First-principles data

Calculations on MgCdHg2Se4 in R3m with r2SCAN meta-GGA (remark: doubtful: the gap is so narrow that the bands may be inverted) yield a m_h* (harmonic average over directions) of 0.086 m₀.

With DFT (PBEsol), we obtain for KAg2BiCl6 in R-3 (remark: doubtful) a m_h* (harmonic average over directions) of 3.268 m₀.

Calculations on C3Se2 in Cmce with r2SCAN+D3(BJ) yield a m_h* (harmonic average over directions) of 0.619 m₀.

With DFT (PBEsol), we obtain for LiAg2Cl3 in Cmcm (remark: doubtful: it relaxed to a cell whose proportions differ from the given one's by over 8%) a m_h* (harmonic average over directions) of 0.645 m₀, a VRH shear modulus G of 7.94 GPa, a polycrystalline Young's modulus (Hill) of 22.57 GPa, a highest Γ-point phonon frequency of the simulation cell of 255.9 cm⁻¹, a median photon energy of the optical transitions of 7.541 eV and a ΔE vs. I4/mmm order of -3.766 meV/atom.

Calculations on Li2Ba2BiSb in Imma (+2% (001) biaxial strain) with DFT (PBEsol) (remark: doubtful: the gap is so narrow that the bands may be inverted) yield a m_h* (harmonic average over directions) of 0.142 m₀.

Calculations on SrW2S6 in C2/m with DFT (PBEsol) (remark: doubtful: two programs disagree under PBEsol) yield a m_h* (harmonic average over directions) of 0.579 m₀.

Calculations on Pb5Se2I6 in C2/m with rev-vdW-DF2 yield a m_h* (harmonic average over directions) of 1.432 m₀.

With TASK, we obtain for LuScO3 in R3c (remark: doubtful) a m_h* (harmonic average over directions) of 1.528 m₀.

With TPSS, we obtain for K2HgTiSe4 in I-42m a m_h* (harmonic average over directions) of 1.215 m₀.

Calculations on CuCN in P6mm (with the lattice vectors of AuCN) with r2SCAN+D3(BJ) yield a m_h* (harmonic average over directions) of 2.444 m₀ and a median photon energy of the optical transitions of 4.846 eV.

With WC, we obtain for ZnTa2O6 in P42/mnm a m_h* (harmonic average over directions) of 1.883 m₀.

With DFT (PBEsol), we obtain for moganite (SiO2) (+3% strain applied along the [100] axis) (remark: doubtful) a m_h* (harmonic average over directions) of 4.834 m₀.

Calculations on C6H5N3OTe in P21 (at 6 gigapascals) with r2SCAN+D3(BJ) yield a m_h* (harmonic average over directions) of 1.930 m₀.

With AM05, we obtain for Pb3Zn3Se4Te2 in P3m1 a m_h* (harmonic average over directions) of 0.340 m₀.

Calculations on MgIn2SiN4 in I-42m with r2SCAN meta-GGA yield a m_h* (harmonic average over directions) of 1.140 m₀.

Calculations on MgV2O5 in Cmcm (at 6 gigapascals) with DFT (PBEsol) yield a m_h* (harmonic average over directions) of 4.232 m₀.